First-principles data

Rb2KFeF6 (space group Fm-3m) was studied in r2SCAN, where its net spin moment equals 0.50 μ_B/atom. Pb2ZrSnO6 (space group Pm) (on the lattice of Pb2ZrTiO6) was studied in PBE, where its me* equals 0.55 m_0. Within PET-OMat-S (machine-learned potential), layered LiNiO₂ (biaxial ε∥ = +0.8%, (0001) plane) is found to have a volume per atom of 8.8 Å^3/atom. aluminum arsenide (AlAs) (in the AlP lattice) was studied in PBEsol, where its average nearest-neighbor distance ⟨dNN⟩ equals 2.369 Å and its mean bond length between the As site and its 4 nearest neighbours equals 2.369 Å.